Calculated properties

At the DFT-r2SCAN level, SrUON2 [Pnma] shows a calculated band-gap energy of 1.5 eV.